Calculated properties

compound & space group & case & functional & remark & result \\
\hline
Pt & Fm-3m & Sb substituting for Pt, 1 in 27 & PBEsol & doubtful & substitution energy -0.72 eV \\
Cd2Rb2SSe2 & C2/m & point defect V(Cd) (q = 0), simulation box of 28 atoms & DD-RSH-CAM & doubtful: the moment doesn't fit the electron count, so bands are partly filled on this k-mesh & calculated max. energy gap near E_F 1.660 eV; calculated ε(lowest unoccupied) − ε(highest occupied) 0.000 eV; total spin magnetic moment of the cell 1 μB; maximum local spin moment 0.504 μB \\
CuZr4P & P4/mcc & - & WC & - & DOS within ~0.4 eV of E_F 0.934 states/eV per atom \\
NiPtFe4 (110) & Pmmm & 4.2 Å thick film & PBEsol & doubtful & γ_surf 2.22 J/m² \\
Cr8N & P42/mnm & point defect N(Cr) (q = 0) (8-fold site), simulation box of 36 atoms & r2SCAN & doubtful & average outward breathing displacement of the defect's nearest neighbours -0.155 angstrom; maximum host-atom displacement 0.894 angstrom \\
In5GaP2Sb4 & Cm & neutral In vacancy (site 3 of 5), 24-atom cell, from the pure elements & SevenNet-0 (machine-learned potential) & - & energy of formation 1.46 eV \\
AlGaSe3 & C2/m & - & rev-vdW-DF2 & without LO-TO splitting & highest-frequency Γ mode without LO–TO splitting 353 cm^-1 \\
Cd5S3Se2 (010) & Cm & 6.3 Å thick film & HSE06@PBE & - & calculated E_g^dir 2.467 eV \\